| Crystal | Symmetry | System | Method | Remark | WF [eV] |
|---|---|---|---|---|---|
| niobium diarsenide (NbAs2) | C2/m, No. 12 | (100) surface plane, film thickness 12.3 Å | GGA-PBE | - | 4.67 |
| ordered Sn0.5Ge0.5Se2 | P2/m, No. 10 | 2D form, 2 ML | PBE+D3(BJ) | doubtful | 5.67 |
| calcium disilicide (CaSi2) | - | film, in (11-20) orientation,, around 12 angstroms thick, outermost calcium swapped out for barium | PBEsol+D3(BJ) | - | 3.03 |
| CsCl-type RuSi | Pm-3m | (110) surface, 8.2 Å film | GGA-PBEsol | - | 4.99 |